crystal	space group	case	theory	remark	theoretical band gap [eV]
Ruddlesden-Popper Ba₄Pb₃O₁₀	-	-	r2SCAN	-	0.00
Sr2CoAl	R3m	-	HSE06	-	0.00
Ti₂SiMoC₄	P3m1, #156	-	HSE06	-	0.00
C₃H₃N₇O₃	P1̄, #2	-0.8% (100) biaxial strain	r²SCAN+D4	-	3.43
Cd2SSe	P4/mmm	-	r2SCAN	doubtful: the gap is so narrow that the bands may be crossed or inverted	0.10
Fe₄Co₃Mn intermetallic	Pmmm, #47	in the Fe₄Pt₃Mn lattice	HISS	-	0.00
NaCdI₃ (sodium cadmium iodide)	R3̄, #148	-	HSE06	-	3.29
Tl₂NbO₃F	I4mm, #107	uniaxially strained by -1.5% along [100]	HSE06	-	2.93
Ba₂CuO₂Cl₂	I4/mmm, #139	in the Sr₂CuO₂Cl₂ lattice	r2SCAN	-	0.00
Zr₄Au₄AlGa₃ intermetallic	P4̄3m, #215	uniaxial strain ∥ [001]: +3%, transverse dimensions constant	HSE06	-	0.85
TaWHf₂C₄ (tantalum tungsten hafnium carbide)	C2/m, #12	-	HSE06	-	0.00
Ni₅Al₃ intermetallic	P3m1, #156	ferromagnetic order	HSE06	-	0.00